DFT results

- α-cristobalite SiO2(101) with a single-silanol density of 4.9 nm⁻², loss peak (mostly the Si-H stretch of SiH3 bonded to O) in the infrared difference spectrum (after less before, reacting groups only, field normal to the surface, 20 cm-1 line width) of the step O-SiH3* + H2O → O-SiH2(OH)* + H2 (earlier: SiH3(NiPr2) binds at O-H and loses NiPr2 as HNiPr2), 1.6 nm² surface cell: r²SCAN+rVV10 (remark: such values missed their lab check in r2SCAN+rVV10; the product may have lower forms) harmonic vibrational wavenumber ν̃ 2231 cm⁻¹
- otherwise H-covered Si(001)-2×1, band of the Si-Si stretch of SiH3 bonded to Si (mixed with the motion of the slab's own bonds; one mode per cell) at the reacting site after the step Si2H6(g) → SiH3* + SiH3* (at neighbouring atoms of two dimers in one row (bare Si and bare Ge)), 2.4 nm² cell: rev-vdW-DF2 (remark: the product may have lower forms; less sure, as it couples to atoms that were held) harmonic vibrational wavenumber ν̃ 448 cm⁻¹